DFT results

| Formula | Space group | Case | Method | Remark | Average electron effective mass [m0] | experiment |
|---|---|---|---|---|---|---|
| ZrSi5N8 | I-4 | - | GFN1-xTB (tight binding) | - | 4.13 | - |
| zinc-blende InP | F-43m | +1.5% uniaxial strain along [110], other dimensions held | GLLB-SC | - | 0.07 | unstrained InP (F-43m): electron mass 0.077 m_e (at Γ) |
| scandium zinc indium oxide (Sc3Zn2InO8) | Cm, #8 | +1.5% biaxial strain in (010), no Poisson relaxation | PBE | - | 0.32 | - |
| ScInGa2O6 | R3 | R3 order with 50% unlike pairs | PBEsol | - | 0.30 | - |
| barium lead tin oxide (BaPbSn2O6) | P4/mmm, #123 | at p = 15 GPa | PBEsol | - | 0.27 | - |
| Ge3Si3N8 | Cc, #9 | (001) plane strained biaxially by +1% | GLLB-SC | - | 0.37 | - |
| ZnCdSSe | Pm, #6 | uniaxial strain ε = +2% along [010] | PBEsol | - | 0.10 | - |
| Ba3Ti2SnO9 | Cmmm | +2% biaxial strain in the (001) plane, other dimensions held | PBE | doubtful | 1.55 | - |
| strontium hafnium zirconium oxide (Sr3Hf2ZrO9) | P4/mmm, #123 | (001) plane strained biaxially by -3% | r²SCAN | - | 0.49 | - |
| HfGeO4 | P-4m2, #115 | - | PBE | - | 0.26 | - |
| tin zinc oxide (Sn7ZnO8) | Pmm2, #25 | (001) plane strained biaxially by -0.5% | PBE+D3(BJ) | - | 0.36 | - |
| WMoS2Se2 | Pm, #6 | (001) plane strained biaxially by +1.5% | GFN1-xTB (tight binding) | - | 0.97 | - |